DFT results

formula	symmetry	system	method	energy of a vacancy of O in a face [eV]
BaSnTeO6	P312	element: O, face: (1 1 2)	r2SCAN	0.90
potassium uranate	I4/mmm, No. 139	-	r2SCAN	4.29
Y5Mo2O12	C2, No. 5	-	r2SCAN+U	4.04
Sc2TiO5	Cmc21	element: O, u: Ti 3	r2SCAN+U with 3 eV on Ti	5.12
LiCrMo2O8	P-1, No. 2	element: O, face: (0 0 1)	r2SCAN+U	3.30
Li4Ni3V3Sb2O16	Cm, No. 8	-	r2SCAN+U	2.72
α-MnMoO4-type CrVO4	C2/m	-	r2SCAN+U	3.41
Na2Ni7O14	P-1, No. 2	-	r2SCAN+U	0.87